{"formula": "wurtzite ZnO", "case": "Zn-site Sb (Sb_Zn), charge state +1", "xc": "r2SCAN meta-GGA", "remark": "such values missed their lab check, which had only other elements", "initial-state Zn 2p core-level shift (CLS) in binding energy vs. pristine bulk, mean over 2 atoms 3.1 Å from the defect centre [eV]": 0.69, "initial-state Zn 2p core-level shift (CLS) in binding energy vs. pristine bulk, mean over 2 atoms 3.2 Å from the defect centre [eV]": 0.66, "initial-state Zn 2p core-level binding energy shift relative to the pristine crystal, averaged over 4 atoms at 3.4 Å from the defect center (lower value of 2 inequivalent site types at that distance) [eV]": 0.51, "initial-state chemical shift of the zinc 2p binding energy, referenced to the perfect lattice, for the atom with the higher value of 2 distinct kinds lying 3.4 Å from the centre of the defect [eV]": 0.70, "initial-state Zn 2p core-level shift (CLS) in binding energy vs. pristine bulk, mean over 2 atoms 3.5 Å from the defect centre [eV]": 0.70}